Computed values

According to ωB97M-V/SMD//B3LYP-D4 with no outer waters, [Mo(C₂H₆O₇P₂)(H₂O)₄]⁺ in aqueous solution (octahedral, quartet, ligand bound by 2 phosphoryl O, protonated at alcohol O and phosphoryl O ×2; ligand, in any protonation state: 1-hydroxyethane-1,1-diphosphonate) has an IAO charge on Mo of 1.51 e, a net IAO charge of the 1-hydroxyethane-1,1-diphosphonate ligand of -1.19 e, an IAO charge per coordinated H2O (avg.) of 0.17 e, a most positive H atomic charge (IAO) of 0.448 e and a Mo atomic spin density of 2.85.